DFT results

When a Zn atom (bonded to 4 O; 2.42 Å from the defect) at interstitial H (charge -1; as H on metal; nearest metals Zn at 1.7 Å, Zn at 1.7 Å, Zn at 2.4 Å, Zn at 2.5 Å and Zn at 3.0 Å) in amorphous InGaZnO<sub>4</sub> quenched at 270 K/ps is calculated with HSE06 on r2SCAN geometries (remark: such values missed their lab check; a learned potential made the glass; usually not the lowest form at this charge), the ⁶⁷Zn NQCC (C_Q) is 30.4 MHz.